Compound, Space group, Case, Theory, Remark, Substitution energy E_sub [eV]
cupric oxide, P4_2/mmc, "Li replacing Cu, 1 out of 16", PBE, -, -2.13
CdSc2S4, I-4, "Pb replacing Sc (site 2 of 2), 1 out of 10", PBE, -, 4.04
Ti3TaSi8, Cm, "Hf replacing Ti (site 1 of 2), 1 out of 6", PBEsol, -, 0.13
InLiO, Cmmm, "Mg replacing In, at a (110) biaxial strain of -0.8% (ordered structure's axes), site fraction 1/8", LDA, -, -1.17
Hf3Ta3BC5, P1, "O substituting for C (site 1 of 5), 1 in 15", SevenNet-l3i5 (machine-learned potential), -, -2.05
Si2GeN4, P2_1/m, "S replacing N (site 4 of 4), 1 out of 16", PBE+D3(BJ), doubtful: it includes the strain energy of another functional's geometry, 2.88
HfZrBr8, P2, "Se replacing Br (site 2 of 4), 1 out of 32", PBE+D3(BJ), -, 2.49
silver aluminum telluride, Pm, "Ni replacing Ag (site 2 of 4), 1 out of 8", PBE, doubtful: it includes the strain energy of another functional's geometry, -0.16
Sr2AsF, P4/mmm, "Te replacing As, at a (001) biaxial strain of -3% (ordered structure's axes), site fraction 1/8", PET-OMat-S (machine-learned potential), -, -0.14
Bi2InGaO6, R3, "Cd replacing Bi (3-fold site), 1 out of 6", LAK, doubtful: it includes the strain energy of another functional's geometry, 0.04
CdZn2S2Se, P3m1, "Au replacing Zn (next to 3 S and 1 Se), 1 out of 8", WC, doubtful: it includes the strain energy of another functional's geometry, 2.35
Zn5S3Se2, Cm, "I substituting for S (site 2 of 3), 1 in 9", r2SCAN, doubtful: it includes the strain energy of another functional's geometry, 2.75
HgMgSe2, P6_3mc, "Te replacing Se (next to 1 Hg and 3 Mg), 1 out of 16", PBEsol, -, 0.68
MgZnSiGeO6, R3, "Sb replacing Mg, 1 out of 4", LDA, doubtful: it includes the strain energy of another functional's geometry, 8.14
cubic barium stannate, -, "Nb replacing Sn, 1 out of 8", PBE, doubtful: it includes the strain energy of another functional's geometry, -4.93
ZrNi2, Fd-3m, "Y substituting for Zr, 1 in 8", PET-OMAD-S (machine-learned potential), -, 0.16
Mg2Ag, I4/mmm, "In substituting for Mg, 1 in 18", PBEsol, doubtful, 0.10
α-tantalum, -, "substitutional Sc, 1 out of 32", PBE, doubtful: it includes the strain energy of another functional's geometry, 0.88
In2GaAlO6, P-6m2, "Zn replacing Ga, 1 out of 4", PBEsol, -, 2.91
Hf3TiN4, P-1, "vanadium replacing Hf (site 2 of 2), +1.5% equibiaxial strain in (010) ∥ cubic {110}, replacing 1 in every 12", MACE-MPA-0 (machine-learned potential), -, 1.64
FeSi-type ruthenium monosilicide, -, "Ge replacing Si, 1 out of 16", LDA, doubtful: it includes the strain energy of another functional's geometry, 0.80
NbMo3S8, Pmm2, "In replacing Mo (site 1 of 3), 1 out of 6", r2SCAN+D3(BJ), -, 5.04
TaMoS3Se, P3m1, "P replacing S (site 1 of 3), 1 out of 12", r2SCAN, doubtful: it includes the strain energy of another functional's geometry, 2.10
Hf3TiC4, Pm-3m, "B substituting for C (next to 4 Hf and 2 Ti), 1 in 16", PET-MAD-S 1.6 (machine-learned potential), -, 1.32
HfTaNbC3, I4mm, "W replacing Nb, 1 out of 5", r2SCAN, -, 1.80
YScInN3, Imm2, "Sn replacing In, 1 out of 9", PBE, -, 0.84
AuAgTe4, P2/c, "S substituting for Te (3-fold site), 1 in 16", PBEsol, -, 0.17
VZn3, Pm-3m, "In replacing Zn, 1 out of 24", PET-OMAD-S (machine-learned potential), -, 0.40
SnSe2O6, Pa-3, "In replacing Sn, 1 out of 4", PBE, -, 1.87
Co9S8, I4/mmm, "P substituting for S (4-fold site), 1 in 16", LDA, doubtful: it includes the strain energy of another functional's geometry, 0.74
InAl2N3, P3m1, "Ge replacing Al (site 1 of 4), 1 out of 12", SevenNet-l3i5 (machine-learned potential), -, 2.42
LiCuO, I4/mmm, "Cd substituting for Li, 1 in 12", PET-MAD-S 1.6 (machine-learned potential), -, 2.70